DFT (LDA) predicts that AlSiTe3 (P-31m) has a heat of formation of -0.2 eV atom⁻¹.
DFT (PBEsol) predicts that NiWP2 (P6_3/mmc) has a heat of formation of -0.6 eV atom⁻¹.
DFT (r2SCAN) gives Cs2SrSe2O8 (R-3m) a heat of formation of -1.7 eV atom⁻¹.
DFT (PBEsol) predicts that Rb2HgSnTe4 (I-42m) has a heat of formation of -0.6 eV atom⁻¹.
AM05 predicts that CsRhS2 (R-3m) has a heat of formation of -0.7 eV atom⁻¹.
DFT (r2SCAN) predicts that ordered GeS0.75Te0.25 (R3m) has a heat of formation of 0.0 eV atom⁻¹.
PET-OMat-S (machine-learned potential) predicts that ordered HgS0.75Se0.25 (Pmn2_1) has a heat of formation of -0.1 eV atom⁻¹.
RPA@r²SCAN predicts that Hf2WNi (P4/mmm) has a heat of formation of -0.1 eV atom⁻¹.
hybrid DFT (HSE06) gives MgZnCdSe2Te (Cm) a heat of formation of -0.9 eV atom⁻¹.
DFT (LDA) gives β-cadmium diphosphide (P4_32_12) a heat of formation of -0.1 eV atom⁻¹.
DFT (LDA) gives ordered Cs0.5Na0.5GeH3 (Pm) a heat of formation of -0.2 eV atom⁻¹.
DFT (r2SCAN) gives Cu2RhAl3 (Cmmm) a heat of formation of -0.6 eV atom⁻¹.
PET-OMAD-S (machine-learned potential) gives Ta3W4Ru (Pmm2) a heat of formation of 0.1 eV atom⁻¹.
DFT (LDA) predicts that CoNiCu4 (P4/mmm) (remark: doubtful: it includes the strain energy of another functional's geometry) has a heat of formation of 0.1 eV atom⁻¹.
BEEF-vdW predicts that LaRu2Al2B (P4/mmm) has a heat of formation of -0.6 eV atom⁻¹.
hybrid DFT (HSE06) gives ordered NaIn0.5Ga0.5Te2 (I-42m) a heat of formation of -0.7 eV atom⁻¹.
DFT (r2SCAN) gives Au2SbAsS4 (P1) a heat of formation of -0.1 eV atom⁻¹.
DFT (PBEsol) gives HfPtSi (F-43m) a heat of formation of -1.1 eV atom⁻¹.
DFT (r2SCAN) predicts that CaMgPd6 (P4/mmm) has a heat of formation of -0.5 eV atom⁻¹.
RPA@r²SCAN gives Zr2Se (P-3m1) a heat of formation of -1.0 eV atom⁻¹.
DFT (r2SCAN) predicts that Cd3HgTe4 (Pm) has a heat of formation of -0.5 eV atom⁻¹.
PET-OMAD-S (machine-learned potential) predicts that HfIrAuSn (I-4m2) has a heat of formation of -0.4 eV atom⁻¹.
DFT (PBEsol) predicts that ordered Mg0.25Zn0.75Se (P3m1) has a heat of formation of -0.8 eV atom⁻¹.
OFR2 gives ordered Mg0.8Zn0.2S0.8Te0.2 (I-4) (remark: doubtful: it includes the strain energy of another functional's geometry) a heat of formation of -1.2 eV atom⁻¹.
r²SCAN+rVV10 gives ordered Ge0.375Si0.625 (I-42m) a heat of formation of 0.0 eV atom⁻¹.
DFT (r2SCAN) predicts that ordered In0.25Al0.75P0.25Sb0.75 (Pmm2) has a heat of formation of -0.3 eV atom⁻¹.
DFT (LDA) gives Al2SnTe (I-42d) (remark: doubtful: it includes the strain energy of another functional's geometry) a heat of formation of -0.1 eV atom⁻¹.
DFT (r2SCAN) predicts that ordered CdS0.5Se0.25Te0.25 (I-42m) has a heat of formation of -0.7 eV atom⁻¹.
hybrid DFT (HSE06) predicts that CaCuNiGa2 (I-4m2) has a heat of formation of -0.3 eV atom⁻¹.
DFT (r2SCAN) gives ordered CaS0.8Se0.2 (C2/m) a heat of formation of -2.4 eV atom⁻¹.
TM predicts that Nb4AlC2P (P-6m2) has a heat of formation of -0.8 eV atom⁻¹.
BEEF-vdW predicts that HfNbVN3 (P312) has a heat of formation of -1.0 eV atom⁻¹.